Pt2SnTiSe8 (P-1), Nb atom occupying a Pt lattice site, 1 out of 4 by HSE06 → density of states within about 0.4 eV of the Fermi level 0.129 states/eV per atom
PdKRbC2 (P3m1) by r²SCAN → lattice constant a 5.256 Å, lattice constant c 5.271 Å